Computed values

a shorted capacitor of polar (Pca21) Hf0.5Zr0.5O2 (001) between Mo(110) electrodes (8 cation planes thick, ordered alloy, bcc Mo strained to fit the film, abrupt single-domain model, polarization counted from cubic fluorite, with Hf in place of all the outermost cations at its top interface, polarized away from the top interface, at the interface that the polarization points away from) was studied in r2SCAN+rVV10 (remark: not checked against measurements), where its interfacial O–Mo contact density (O in the film, Mo in the electrode) equals 18.9 per nm², its smallest interatomic separation between film-side O and electrode-side Mo equals 2.06 Å, its average O(film)–Mo(electrode) contact distance equals 2.19 Å, its interfacial Hf–Mo contact density (Hf in the film, Mo in the electrode) equals 27.8 per nm², its smallest interatomic separation between film-side Hf and electrode-side Mo equals 2.93 Å and its average Hf(film)–Mo(electrode) contact distance equals 3.43 Å.